Simulation summary

[r²SCAN] Cs2F6Tc (P-3m1, #164): Cs root mean square displacement (1D RMSD) at 298 K = 0.140 Å, Tc root mean square displacement (1D RMSD) at 298 K = 0.115 Å, F root mean square displacement (1D RMSD) at 298 K = 0.156 Å
[r²SCAN] H4Na2Pd (I4/mmm, #139): Na root mean square displacement (1D RMSD) at 298 K = 0.150 Å, Pd root mean square displacement (1D RMSD) at 298 K = 0.121 Å, H root mean square displacement (1D RMSD) at 298 K = 0.195 Å
[r²SCAN+U] NiO4PtZn (Imma, #74): Zn root mean square displacement (1D RMSD) at 298 K = 0.076 Å, Ni root mean square displacement (1D RMSD) at 298 K = 0.066 Å, Pt root mean square displacement (1D RMSD) at 298 K = 0.052 Å, O root mean square displacement (1D RMSD) at 298 K = 0.070 Å
[r²SCAN] GdSF (P4/nmm): Gd root mean square displacement (1D RMSD) at 298 K = 0.071 Å, S root mean square displacement (1D RMSD) at 298 K = 0.076 Å, F root mean square displacement (1D RMSD) at 298 K = 0.090 Å
[r²SCAN] Au3O6Sc (P-1, #2): Au root mean square displacement (1D RMSD) at 298 K = 0.069 Å, Sc root mean square displacement (1D RMSD) at 298 K = 0.079 Å, O root mean square displacement (1D RMSD) at 298 K = 0.098 Å
[r²SCAN] La2Pd2O7 (Fd-3m): La root mean square displacement (1D RMSD) at 298 K = 0.078 Å, Pd root mean square displacement (1D RMSD) at 298 K = 0.053 Å, O root mean square displacement (1D RMSD) at 298 K = 0.077 Å
[r²SCAN] As3NaO12Zr2 (R-3c, #167): Na root mean square displacement (1D RMSD) at 298 K = 0.158 Å, Zr root mean square displacement (1D RMSD) at 298 K = 0.073 Å, As root mean square displacement (1D RMSD) at 298 K = 0.079 Å, O root mean square displacement (1D RMSD) at 298 K = 0.123 Å
[r²SCAN] H2HfS (R3m, #160): Hf root mean square displacement (1D RMSD) at 298 K = 0.057 Å, H root mean square displacement (1D RMSD) at 298 K = 0.134 Å, S root mean square displacement (1D RMSD) at 298 K = 0.066 Å
[r²SCAN+U] LiNi(SO4)F (P-1): Li root mean square displacement (1D RMSD) at 298 K = 0.141 Å, Ni root mean square displacement (1D RMSD) at 298 K = 0.086 Å, S root mean square displacement (1D RMSD) at 298 K = 0.084 Å, O root mean square displacement (1D RMSD) at 298 K = 0.109 Å, F root mean square displacement (1D RMSD) at 298 K = 0.103 Å
[r²SCAN] Si clathrate IV: Si root mean square displacement (1D RMSD) at 298 K = 0.079 Å
[r²SCAN] half-Heusler NiSbY: Y root mean square displacement (1D RMSD) at 298 K = 0.072 Å, Ni root mean square displacement (1D RMSD) at 298 K = 0.084 Å, Sb root mean square displacement (1D RMSD) at 298 K = 0.070 Å
[r²SCAN+U] F6Na3Ni (P2_1/c, #14): Na root mean square displacement (1D RMSD) at 298 K = 0.128 Å, Ni root mean square displacement (1D RMSD) at 298 K = 0.086 Å, F root mean square displacement (1D RMSD) at 298 K = 0.127 Å
[r²SCAN] defect pyrochlore O3PbTc: Pb root mean square displacement (1D RMSD) at 298 K = 0.116 Å, Tc root mean square displacement (1D RMSD) at 298 K = 0.055 Å, O root mean square displacement (1D RMSD) at 298 K = 0.080 Å
[r²SCAN] Ba3P6Si4 (P2_1/m, #11): Ba root mean square displacement (1D RMSD) at 298 K = 0.119 Å, Si root mean square displacement (1D RMSD) at 298 K = 0.086 Å, P root mean square displacement (1D RMSD) at 298 K = 0.100 Å
[r²SCAN] fcc Co: Co root mean square displacement (1D RMSD) at 298 K = 0.063 Å
[r²SCAN+U] CrF6Mg (R-3, #148): Mg root mean square displacement (1D RMSD) at 298 K = 0.088 Å, Cr root mean square displacement (1D RMSD) at 298 K = 0.076 Å, F root mean square displacement (1D RMSD) at 298 K = 0.110 Å
[r²SCAN] AgPd2S3 (P-3m1, #164): Ag root mean square displacement (1D RMSD) at 298 K = 0.133 Å, Pd root mean square displacement (1D RMSD) at 298 K = 0.095 Å, S root mean square displacement (1D RMSD) at 298 K = 0.106 Å
[r²SCAN] half-Heusler PbPdZr (F-43m, #216): Zr root mean square displacement (1D RMSD) at 298 K = 0.072 Å, Pd root mean square displacement (1D RMSD) at 298 K = 0.075 Å, Pb root mean square displacement (1D RMSD) at 298 K = 0.075 Å
[r²SCAN+U] CoNiO4Rh (P4_122, #91): Ni root mean square displacement (1D RMSD) at 298 K = 0.066 Å, Co root mean square displacement (1D RMSD) at 298 K = 0.071 Å, Rh root mean square displacement (1D RMSD) at 298 K = 0.056 Å, O root mean square displacement (1D RMSD) at 298 K = 0.075 Å
[r²SCAN+rVV10] Al2BaS4 (Cccm, #66): Ba root mean square displacement (1D RMSD) at 298 K = 0.113 Å, Al root mean square displacement (1D RMSD) at 298 K = 0.101 Å, S root mean square displacement (1D RMSD) at 298 K = 0.106 Å
[r²SCAN] B14CaMg (Imma, #74): Ca root mean square displacement (1D RMSD) at 298 K = 0.073 Å, Mg root mean square displacement (1D RMSD) at 298 K = 0.070 Å, B root mean square displacement (1D RMSD) at 298 K = 0.057 Å
[r²SCAN] NdOF (Pnma): Nd root mean square displacement (1D RMSD) at 298 K = 0.070 Å, O root mean square displacement (1D RMSD) at 298 K = 0.081 Å, F root mean square displacement (1D RMSD) at 298 K = 0.115 Å
[r²SCAN] GaO6PtTa (P4_2nm, #102): Pt root mean square displacement (1D RMSD) at 298 K = 0.046 Å, Ga root mean square displacement (1D RMSD) at 298 K = 0.062 Å, Ta root mean square displacement (1D RMSD) at 298 K = 0.056 Å, O root mean square displacement (1D RMSD) at 298 K = 0.071 Å
[r²SCAN+U] HoMoO6Sr2 (P2_1/c, #14): Sr root mean square displacement (1D RMSD) at 298 K = 0.090 Å, Ho root mean square displacement (1D RMSD) at 298 K = 0.062 Å, Mo root mean square displacement (1D RMSD) at 298 K = 0.057 Å, O root mean square displacement (1D RMSD) at 298 K = 0.093 Å
[r²SCAN] Ge3Sc (Cmcm, #63): Sc root mean square displacement (1D RMSD) at 298 K = 0.076 Å, Ge root mean square displacement (1D RMSD) at 298 K = 0.085 Å
[r²SCAN] AlCa2GeP (P2_1/m, #11): Ca root mean square displacement (1D RMSD) at 298 K = 0.118 Å, Al root mean square displacement (1D RMSD) at 298 K = 0.102 Å, Ge root mean square displacement (1D RMSD) at 298 K = 0.100 Å, P root mean square displacement (1D RMSD) at 298 K = 0.110 Å
[r²SCAN] H7Na3Os (P4_2/mnm, #136): Na root mean square displacement (1D RMSD) at 298 K = 0.154 Å, Os root mean square displacement (1D RMSD) at 298 K = 0.096 Å, H root mean square displacement (1D RMSD) at 298 K = 0.192 Å
[r²SCAN] Mg3ZnS4 (P-43m): Mg root mean square displacement (1D RMSD) at 298 K = 0.109 Å, Zn root mean square displacement (1D RMSD) at 298 K = 0.110 Å, S root mean square displacement (1D RMSD) at 298 K = 0.101 Å
[r²SCAN] P2Pd2Sr (I4/mmm, #139): Sr root mean square displacement (1D RMSD) at 298 K = 0.082 Å, Pd root mean square displacement (1D RMSD) at 298 K = 0.109 Å, P root mean square displacement (1D RMSD) at 298 K = 0.081 Å
[r²SCAN+rVV10] NbS3-HP (P2_1/m, #11): Nb root mean square displacement (1D RMSD) at 298 K = 0.073 Å, S root mean square displacement (1D RMSD) at 298 K = 0.086 Å
[r²SCAN+U+rVV10] Rb3Mo2Cl9 (P63/mmc): Rb root mean square displacement (1D RMSD) at 298 K = 0.181 Å, Mo root mean square displacement (1D RMSD) at 298 K = 0.129 Å, Cl root mean square displacement (1D RMSD) at 298 K = 0.164 Å
[r²SCAN] CrPTa (Pnma, #62): Ta root mean square displacement (1D RMSD) at 298 K = 0.055 Å, Cr root mean square displacement (1D RMSD) at 298 K = 0.054 Å, P root mean square displacement (1D RMSD) at 298 K = 0.057 Å